First-principles data

tetragonal TaCs₂OCl₅ in I4mm, No. 107 | r2SCAN+D3(BJ) | formation energy from the elements -2.23 eV/atom
cubic TiHf₃CN₃ in Pm3̄m, No. 221 | AM05 | formation energy from the elements -1.79 eV/atom
monoclinic Cs₅H₃F₂ in C2/m, No. 12 | r2SCAN meta-GGA | formation energy from the elements -1.30 eV/atom
tetragonal Bi₂Sr₄O in I4/mmm, No. 139 | DFT (PBEsol) | formation energy from the elements -1.53 eV/atom